amorphous WO3, reaction W-O + H2O → W-OH + H-O of one molecule with one W-O bond, at one 1.84 Å bond picked for a low product, with the attacked W bonded to 4 O, and the leaving O to 2 W at an angle of 122° to the bond, in the product | r2SCAN+rVV10 (remark: a learned potential made the glass; its cells are open ones, with large voids) | Bader charge of the attacked W 2.93 e | Bader charge of the leaving O -1.16 e | Bader charge of the molecule's O -1.08 e | Bader charge of the transferred H 0.70 e